Formula  Space group  System  Functional  Result
AsGa3N2  P3m1, #156  +1% equibiaxial strain in (0001)  r2SCAN  out-of-plane strain ε⊥ for the (0001) orientation -0.454 %
AsMnNa  P4/nmm, #129  fixed NaMnP cell  PBE  mean NN distance 2.553 angstrom; mean As-site bond distance (CN = 4) 2.400 angstrom
GeNiPd  P3m1, #156  -  PBE  D(E) averaged from about 0.2 eV below to about 0.2 eV above EF 0.497 states/eV per atom
As2NbTa  Imm2, #44  +1% equibiaxial strain in (001)  r2SCAN  lowest zone-center optical phonon frequency (negative if imaginary) 129.7 cm⁻¹
NbO4Ti  P-4m2, #115  -  PBE  D(E) averaged from about 0.2 eV below to about 0.2 eV above EF 0.688 states/eV per atom; spin polarization around the Fermi energy 88.55 %; maximum atom-resolved spin moment 0.372 μB
Au3In  P-6m2, #187  -  LDA  D(E) averaged from about 0.2 eV below to about 0.2 eV above EF 0.259 states/eV per atom
KMgSb  P4/nmm, #129  -3% equibiaxial strain in (110)  HSE06@PBE  calculated Eg (direct) 1.901 eV
FeLa2O6Sc  P4/mmm, #123  -  AM05  D(E) averaged from about 0.2 eV below to about 0.2 eV above EF 0.366 states/eV per atom; spin polarization around the Fermi energy -77.73 %; maximum atom-resolved spin moment 2.067 μB